First-principles data

DFT (r2SCAN) predicts that SrPdCuSb2 (space group P4/nmm, No. 129) has a resistivity times mean free path along worst axis of 36.0 ×10⁻¹⁶ Ω m².

DFT (r2SCAN) gives HfCu2Au (space group Pmmn, No. 59) a colour CIELAB (L*) of 76, a colour CIELAB (a*) of 1, a colour CIELAB (b*) of 2 and a colour CIELAB (C*) of 2.

r2SCAN+U predicts that Tl2CdUBr8 (space group P2/m) has an electron mass (at 21° from [10−1]) of 7.7 m_e, an electron mass (at 19° from [101]) of 10 m_e and an electron mass (along b) of 22 m_e.

DFT (r2SCAN) gives YNb2O5N (space group P1) an energy of formation of -2.9 eV/atom.